First-principles data

gaseous SiMe2Ph⁺, singlet, cation of: dimethyl(phenyl)silicon; ωB97X-D3(BJ); shortest Si–C bond length (central atom to ligand) 1.793 Å; maximum Si–C distance (central atom to ligand) 1.829 Å; smallest carbon–silicon–carbon angle 117 degrees; largest carbon–silicon–carbon bond angle 122 degrees
gaseous SiCp(NMe2)3; PBE0-D3(BJ); closest Si-C separation between the central atom and its ligands 1.916 Å; maximum Si-C distance between the central atom and its ligands 3.515 Å; closest Si-N separation between the central atom and its ligands 1.710 Å; maximum Si-N distance between the central atom and its ligands 1.726 Å; IAO charge on the central Si 1.42 e; QTAIM charge on the central Si 3.07 e
gaseous SiCpF2, name: (cyclopentadienyl)difluorosilicon; ωB97X-D3(BJ); shortest Si–C bond length (central atom to ligand) 1.895 Å; maximum Si–C distance (central atom to ligand) 3.479 Å; centre-to-ligand Si–F distance 1.605 Å; θ_min(Cp–Si–F) 120 degrees; Cp-Si-F angle (max.) 121 degrees; F–Si–F valence angle 105 degrees
gaseous SiMe2(OH), name: hydroxodimethylsilicon; ωB97X-D3(BJ); shortest Si–C bond length (central atom to ligand) 1.871 Å; maximum Si–C distance (central atom to ligand) 1.882 Å; d(Si–O) 1.666 Å; C–Si–C valence angle 111 degrees; smallest ∠(C–Si–O) 105 degrees; largest ∠C–Si–O 111 degrees
gaseous SiMe3(acac)⁻, doublet, anion of: (acetylacetonato)trimethylsilane; ωB97X-D3(BJ); shortest Si–C bond length (central atom to ligand) 1.913 Å; maximum Si–C distance (central atom to ligand) 1.961 Å; shortest Si–O bond length (central atom to ligand) 1.731 Å; maximum Si–O distance (central atom to ligand) 1.898 Å; smallest carbon–silicon–carbon angle 94 degrees; largest carbon–silicon–carbon bond angle 120 degrees
gaseous SiMe2(OMe)2⁺, doublet, cation of: dimethoxydimethylsilane; ωB97X-D3(BJ); shortest Si–C bond length (central atom to ligand) 1.837 Å; maximum Si–C distance (central atom to ligand) 2.152 Å; centre-to-ligand Si–O distance 1.589 Å; C–Si–C valence angle 101 degrees; smallest ∠(C–Si–O) 99 degrees; largest ∠C–Si–O 121 degrees
gaseous SiCpCl3, name: trichloro(cyclopentadienyl)silane; ωB97X-D3(BJ); shortest Si–C bond length (central atom to ligand) 1.861 Å; maximum Si–C distance (central atom to ligand) 3.555 Å; shortest Si–Cl bond length (central atom to ligand) 2.024 Å; maximum Si–Cl distance (central atom to ligand) 2.036 Å; smallest chlorine–silicon–chlorine angle 108 degrees; largest chlorine–silicon–chlorine bond angle 109 degrees
gaseous SiCpH3; PBE0-D3(BJ); closest Si-C separation between the central atom and its ligands 1.904 Å; maximum Si-C distance between the central atom and its ligands 3.490 Å; r(Si-H) between the central atom and the ligand 1.487 Å; IAO charge on the central Si 0.66 e; QTAIM charge on the central Si 2.70 e
gaseous SiMe2(nPr), name: dimethyl(propyl)silicon; ωB97X-D3(BJ); shortest Si–C bond length (central atom to ligand) 1.882 Å; maximum Si–C distance (central atom to ligand) 1.889 Å; smallest carbon–silicon–carbon angle 109 degrees; largest carbon–silicon–carbon bond angle 110 degrees
gaseous Si(iPr)3⁻, singlet, anion of: triisopropylsilicon; ωB97X-D3(BJ); shortest Si–C bond length (central atom to ligand) 1.974 Å; maximum Si–C distance (central atom to ligand) 1.985 Å; smallest carbon–silicon–carbon angle 100 degrees; largest carbon–silicon–carbon bond angle 102 degrees
gaseous SiMe3Cl⁺, doublet, cation of: chlorotrimethylsilane; ωB97X-D3(BJ); shortest Si–C bond length (central atom to ligand) 1.832 Å; maximum Si–C distance (central atom to ligand) 2.205 Å; d(Si–Cl) 1.999 Å; smallest carbon–silicon–carbon angle 101 degrees; largest carbon–silicon–carbon bond angle 121 degrees; smallest ∠(C–Si–Cl) 98 degrees
gaseous SiMe3(OAc)⁺, doublet, cation of: (acetato)trimethylsilane; ωB97X-D3(BJ); shortest Si–C bond length (central atom to ligand) 1.835 Å; maximum Si–C distance (central atom to ligand) 2.470 Å; shortest Si–O bond length (central atom to ligand) 1.779 Å; maximum Si–O distance (central atom to ligand) 1.843 Å; smallest carbon–silicon–carbon angle 90 degrees; largest carbon–silicon–carbon bond angle 125 degrees